D019 Fe3Ga, (0001) surface, 4.1 Å thick film / PBEsol / total magnetic moment per atom: 1.8 μB per atom
orthorhombic NbW3S8 (No. 25), P dopant on a S site (site 3 of 4), 1 out of 16 / LDA (remark: doubtful) / D(E) averaged from about 0.4 eV below to about 0.4 eV above E_F: 0.331 states/eV per atom
trigonal HfTa2C3 (No. 164), neutral Hf vacancy, 24-atom simulation cell / r²SCAN / D(E) averaged from about 0.4 eV below to about 0.4 eV above E_F: 0.236 states/eV per atom
In2SeS (Pmn21), (100) surface, 6.1 Å film / PBE / average nearest-neighbor distance: 2.508 Å / slab thickness d between the centres of the outermost atoms: 4.639 Å / minimum atomic pair distance r_min: 2.388 Å
double perovskite Sr2AlTaO6, neutral Sr on the Ta site, 40-atom simulation cell / LAK / net magnetic moment of the simulation cell (spin only): 3 μB / maximum local spin moment: 0.284 μB
trigonal TaSi3C4 (No. 156) / PET-OMat-S (machine-learned potential) / bulk modulus B: 199 GPa
cubic ordered Mg0.25Zn0.75O (No. 221) / PBEsol / Γ-point frequency of the computational cell's topmost phonon branch: 474.6 cm^-1 / mixing energy relative to MgO and ZnO in the Fm-3m structure: -6.230 meV per atom
NbAl5 (C2/c) / PBE / D(E) averaged from about 0.4 eV below to about 0.4 eV above E_F: 0.292 states/eV per atom